{"compound": "trigonal CaGaGeH(11-20) surface", "space_group": "P3m1, #156", "system": "10.4 Å thick film", "method": "LDA", "VBM depth below vacuum [eV]": 4.26}